Computed values

Q: What does rev-vdW-DF2 give for the band of the bend of SiH bonded to four Si (2 modes per cell) at the reacting site after the step SiH4(g) → SiH3* + H* (at an adatom and the nearest rest atom (bare Si and bare Si)) on clean Si(111)-2×2 with adatoms (1.5 nm² cell) (remark: not checked against measurements; the product may have lower forms)?
A: The infrared intensity (per cell, field normal to the surface) is 0.1 km/mol.

Task: estimate the r²SCAN+rVV10 result for the band of the antisymmetric C-H stretch of CH3 bonded to Si (4 modes per cell) at the reacting site after the step O-H* + O-SiMe2(NMe2)* → (O)2SiMe2* + HNMe2 (earlier: SiMe2(NMe2)2 binds at O-H and loses NMe2 as HNMe2) on a-SiO2 with 4.1 surface OH sites per nm² (1.5 nm² cell) (remark: not checked against measurements; one small patch, and a learned potential made the glass; the product may have lower forms).
Answer: infrared intensity (per cell, field normal to the surface) 3.9 km/mol